Formula; Symmetry; System; Method; Remark; Result
SnInNb6; Pm-3, No. 200; neutral In antisite on the Sn site, 32-atom cell, from the pure elements; RPBE; doubtful: it includes the strain energy of another functional's geometry; E_f 0.75 eV
orthorhombic dinickel silicide; -; -; WC; -; near-Fermi-level density of states (DOS, window half-width ≈ 0.4 eV) 0.425 states/eV per atom